Simulation summary

| compound | symmetry | case | method | result |
|---|---|---|---|---|
| TaCr4CN4 | P3m1 | lattice fixed to that of TaNb4CN4 | DFT-PBE | average nearest-neighbor distance ⟨d_NN⟩ 2.105 angstrom; avg. NN distance at the Cr site (6 neighbors) 2.248 angstrom |
| RuCoNiSi6 | Imm2 | [100], [001] shear strain component = +3% | DFT (LDA) | average nearest-neighbor distance ⟨d_NN⟩ 2.307 angstrom; shortest center-to-vertex distance in the Ni coordination polyhedron 2.314 angstrom; distance from nickel to the furthest atom in its first coordination sphere 2.336 angstrom |
| Co2Si | I4/mmm | lattice fixed to that of Pt2Si | DFT-PBE | average nearest-neighbor distance ⟨d_NN⟩ 2.494 angstrom; avg. NN distance at the Co site (10 neighbors) 2.725 angstrom |
| ordered Cd0.5Zn0.5S | P3m1 | +4.5% biaxial (0001) strain at constant perpendicular cell length | DFT-PBE | average nearest-neighbor distance ⟨d_NN⟩ 2.480 angstrom; shortest center-to-vertex distance in the S coordination polyhedron 2.385 angstrom; distance from sulfur to the furthest atom in its first coordination sphere 2.608 angstrom |
| ordered Mg0.5Zn0.5O | P3m1 | -3% biaxial (10-10) strain at constant perpendicular cell length | DFT-r2SCAN | average nearest-neighbor distance ⟨d_NN⟩ 2.058 angstrom; shortest center-to-vertex distance in the Zn coordination polyhedron 2.079 angstrom; distance from zinc to the furthest atom in its first coordination sphere 2.121 angstrom |
| ZrNb2 | Fd-3m | lattice fixed to that of ZrV2 | DFT-r2SCAN | average nearest-neighbor distance ⟨d_NN⟩ 2.743 angstrom; avg. NN distance at the Nb site (6 neighbors) 2.594 angstrom |
| ordered W0.25Mo0.75N | C2/m | +2.4% biaxial (100) strain at constant perpendicular cell length | DFT-r2SCAN | average nearest-neighbor distance ⟨d_NN⟩ 2.183 angstrom; shortest center-to-vertex distance in the Mo coordination polyhedron 2.163 angstrom; distance from molybdenum to the furthest atom in its first coordination sphere 2.273 angstrom |
| ordered WS0.5Se1.5 | Pmn21 | [100], [010] shear strain component = +5.4% | r²SCAN+D3(BJ) | average nearest-neighbor distance ⟨d_NN⟩ 2.486 angstrom; shortest center-to-vertex distance in the S coordination polyhedron 2.410 angstrom; distance from sulfur to the furthest atom in its first coordination sphere 2.416 angstrom |
| FeNiGe2 | Pmc21 | -2.25% biaxial strain in the (001) plane, other dimensions held | DFT-PBE | average nearest-neighbor distance ⟨d_NN⟩ 2.335 angstrom; shortest center-to-vertex distance in the Ge coordination polyhedron 2.331 angstrom; distance from germanium to the furthest atom in its first coordination sphere 2.774 angstrom |
| ScInSb2Se6 | - | 2D form | DFT-PBEsol | average nearest-neighbor distance ⟨d_NN⟩ 2.700 angstrom; thickness between the outermost atoms 6.667 angstrom; a-axis length 3.927 angstrom; unit cell dimension b 6.913 angstrom; first-shell ⟨d⟩ at the Se site 2.805 angstrom |
| FePtNi2 | P2/m | +2.25% biaxial (010) strain at constant perpendicular cell length | DFT-PBEsol | average nearest-neighbor distance ⟨d_NN⟩ 2.525 angstrom; shortest center-to-vertex distance in the Ni coordination polyhedron 2.480 angstrom; distance from nickel to the furthest atom in its first coordination sphere 2.716 angstrom |
| YTl2GaSe4 | P2/m | lattice fixed to that of ScTl2GaSe4 | DFT-PBEsol | average nearest-neighbor distance ⟨d_NN⟩ 2.783 angstrom; avg. NN distance at the Y site (6 neighbors) 2.791 angstrom |
| In6GaPAs6 | Imm2 | [010], [001] shear strain component = +1.2% | DFT-PBE | average nearest-neighbor distance ⟨d_NN⟩ 2.621 angstrom; shortest center-to-vertex distance in the As coordination polyhedron 2.539 angstrom; distance from arsenic to the furthest atom in its first coordination sphere 2.675 angstrom |
| Na2ZrWS4 | P-6m2 | +1.5% biaxial (11-20) strain at constant perpendicular cell length | DFT-PBE | average nearest-neighbor distance ⟨d_NN⟩ 2.610 angstrom; shortest center-to-vertex distance in the Zr coordination polyhedron 2.615 angstrom; distance from zirconium to the furthest atom in its first coordination sphere 2.625 angstrom |
| HfGeO4 | P4/mmm | lattice fixed to that of HfZrO4 | DFT-PBE | average nearest-neighbor distance ⟨d_NN⟩ 2.195 angstrom; avg. NN distance at the Ge site (8 neighbors) 2.190 angstrom |
| ordered PdGe0.5Si0.5 | P21/m | [001], [100] shear strain component = +4.5% | DFT-r2SCAN | average nearest-neighbor distance ⟨d_NN⟩ 2.472 angstrom; shortest center-to-vertex distance in the Pd coordination polyhedron 2.470 angstrom; distance from palladium to the furthest atom in its first coordination sphere 3.111 angstrom |